Calculated properties

zinc blende aluminium arsenide (F-43m), point defect F(As) by DFT-HSE06 → (2+/0) defect level above the top of the valence band 0.87 eV, (2+/0) defect level below the bottom of the conduction band 1.22 eV
V_S–V_S (adjacent, same plane) in free-standing 1T-ZrS2 monolayer by rev-vdW-DF2 (remark: a shallow level, mostly set by the cell's size; depends on the cell's size; an unsure charge correction; such values missed their lab check) → (2+/1+) defect level above the top of the valence band 0.62 eV, (2+/1+) defect level below the bottom of the conduction band 0.52 eV, vacuum-aligned ε(+2/+1) -5.97 eV
hafnium zirconate (Cmmm), point defect W(i) by r²SCAN with HSE06 band edges (remark: a lower state may be missing; spin-orbit coupling matters here, and is left out; less sure for a partly filled d or f shell; the carriers may be the host's own; a charge may not be stable; the host's gap may be too narrow) → (2−/4−) defect level above the top of the valence band 4.88 eV, (2−/4−) defect level below the bottom of the conduction band 0.42 eV
m-hafnium dioxide, point defect B(O), Wyckoff 4e, neighbour shell 3 × Hf + 1 × O, d_avg = 2.19 Å by G0W0@r²SCAN + r²SCAN relaxation energies (remark: a charge may not be stable; the host's gap may be too narrow; not converged with the cell's size; not checked against measurements) → (1+/0) defect level above the top of the valence band 4.72 eV, acceptor ionization energy (0/1−) 4.66 eV, (2−/3−) defect level above the top of the valence band 4.91 eV
zinc blende boron monophosphide, point defect Sn(P) by r²SCAN with HSE06 band edges (remark: this method missed its lab check) → acceptor ionization energy (0/1−) 0.69 eV, (0/1−) defect level below the bottom of the conduction band 1.27 eV
interstitial Co inside the layer in free-standing monolayer 2H-MoTe2 by DFT-HSE06 (remark: such values missed their lab check) → (2+/1+) defect level above the top of the valence band -0.43 eV, (2+/1+) defect level below the bottom of the conduction band 2.00 eV, vacuum-aligned ε(+2/+1) -5.65 eV, (1+/0) defect level above the top of the valence band 0.38 eV, donor ionization energy (1+/0) 1.19 eV, vacuum-aligned ε(+1/0) -4.83 eV
interstitial Mo in amorphous GeSe2, averaged over cells with only the lowest-energy site of each counted by DFT-r2SCAN (remark: not checked against measurements; a learned potential made the glass; the guest binds to a flaw of the glass in some cells) → (1+/0) defect level above the top of the valence band 0.35 eV
anosovite-type tritantalum pentanitride, point defect Cu(i) by DFT-HSE06 (remark: a lower state may be missing; less sure for a partly filled d or f shell; a charge may not be stable; this method missed its lab check) → (3+/2+) defect level above the top of the valence band 0.11 eV, (3+/2+) defect level below the bottom of the conduction band 2.17 eV
greenockite (cadmium(II) sulfide), point defect Ru(Cd) by r²SCAN+rVV10 with HSE06 band edges (remark: less sure for a partly filled d or f shell) → (2+/1+) defect level above the top of the valence band 0.80 eV, (2+/1+) defect level below the bottom of the conduction band 1.43 eV, (1+/0) defect level above the top of the valence band 1.28 eV, donor ionization energy (1+/0) 0.95 eV
sinoite (disilicon dinitride oxide), point defect Co(Si), most stable configuration of each charge state by DFT-HSE06 (remark: not checked against measurements) → (1−/2−) defect level above the top of the valence band 3.51 eV, rate of change with pressure of E_T − E_V for the (-1/-2) level 29 meV/GPa, d[E_C − ε(-1/-2)]/dP 29 meV/GPa
F-for-Se substitution in a suspended 2H Janus MoSSe monolayer by DFT-HSE06 (remark: such values missed their lab check) → (1+/0) defect level above the top of the valence band 0.96 eV, donor ionization energy (1+/0) 1.14 eV, vacuum-aligned ε(+1/0) -5.11 eV
4H-carborundum (P63mc), As(Si)-V(C) pair, hexagonal Si site plus cubic (k) C site, M(q = 0) = 1 μ_B, M(q = -1) = 0 μ_B by DD-r²SCAN → acceptor ionization energy (0/1−) 2.60 eV, (0/1−) defect level below the bottom of the conduction band 0.90 eV